Computed values

FrKSb₃ (space group #69)
functional: r²SCAN+rVV10
average partial charge on francium by Bader partitioning: 0.73 e
average partial charge on potassium by Bader partitioning: 0.78 e
average partial charge on antimony by Bader partitioning: -0.50 e

Sm₃TaO₇ (space group #63)
functional: r²SCAN
average partial charge on samarium by Bader partitioning: 2.21 e
average partial charge on tantalum by Bader partitioning: 3.04 e
average partial charge on oxygen by Bader partitioning: -1.38 e

C₂₆H₃₂Cl₂MnN₄O₂ (space group #2)
functional: r²SCAN+rVV10
average partial charge on nitrogen by Bader partitioning: -1.21 e
average partial charge on hydrogen by Bader partitioning: 0.21 e
average partial charge on manganese by Bader partitioning: 1.50 e
average partial charge on carbon by Bader partitioning: 0.02 e
average partial charge on oxygen by Bader partitioning: -1.28 e
average partial charge on chlorine by Bader partitioning: -0.77 e

CsCuMn₂Cl₈ (space group #147)
functional: r²SCAN+U+rVV10
average partial charge on cesium by Bader partitioning: 0.88 e
average partial charge on copper by Bader partitioning: 1.11 e
average partial charge on manganese by Bader partitioning: 1.45 e
average partial charge on chlorine by Bader partitioning: -0.61 e

ScZrZn2 (space group P4/mmm)
functional: r²SCAN
average partial charge on scandium by Bader partitioning: 1.44 e
average partial charge on zirconium by Bader partitioning: 1.09 e
average partial charge on zinc by Bader partitioning: -1.27 e

Ir₂Ga (space group #10)
functional: r²SCAN
average partial charge on iridium by Bader partitioning: -0.43 e
average partial charge on gallium by Bader partitioning: 0.87 e

Zn₄MnS₅ (space group #8)
functional: r²SCAN
average partial charge on zinc by Bader partitioning: 0.97 e
average partial charge on manganese by Bader partitioning: 1.22 e
average partial charge on sulfur by Bader partitioning: -1.02 e

Mn2FeN2 (space group I4/mmm)
functional: r²SCAN
average partial charge on manganese by Bader partitioning: 1.32 e
average partial charge on iron by Bader partitioning: 0.54 e
average partial charge on nitrogen by Bader partitioning: -1.58 e

BiHfTaO₆ (space group #163)
functional: r²SCAN
average partial charge on bismuth by Bader partitioning: 2.11 e
average partial charge on hafnium by Bader partitioning: 2.69 e
average partial charge on tantalum by Bader partitioning: 3.00 e
average partial charge on oxygen by Bader partitioning: -1.30 e

CsGdPo2 (space group R-3m)
functional: r²SCAN+rVV10
average partial charge on cesium by Bader partitioning: 0.73 e
average partial charge on gadolinium by Bader partitioning: 1.71 e
average partial charge on polonium by Bader partitioning: -1.22 e

Y₃RhPd₂ (space group #123)
functional: r²SCAN
average partial charge on yttrium by Bader partitioning: 1.64 e
average partial charge on rhodium by Bader partitioning: -1.75 e
average partial charge on palladium by Bader partitioning: -1.58 e

FeCo2Al3 (space group P4/mmm)
functional: r²SCAN
average partial charge on iron by Bader partitioning: -1.38 e
average partial charge on cobalt by Bader partitioning: -2.11 e
average partial charge on aluminum by Bader partitioning: 1.87 e